Simulation summary

r2SCAN meta-GGA gives Rh$_{5}$Y$_{4}$Sr in P4/mmm a second-order elastic constant C$_{11}$ of 139 GPa, a second-order elastic constant C$_{12}$ of 78.7 GPa, a second-order elastic constant C$_{13}$ of 76.7 GPa, a second-order elastic constant C$_{33}$ of 143 GPa, a second-order elastic constant C$_{44}$ of 32.2 GPa and a second-order elastic constant C$_{66}$ of 36.0 GPa.
r2SCAN meta-GGA predicts that Au$_{3}$Cu$_{4}$ in Immm has a second-order elastic constant C$_{44}$ of 68.2 GPa, a second-order elastic constant C$_{55}$ of 37.8 GPa and a second-order elastic constant C$_{66}$ of 66.4 GPa.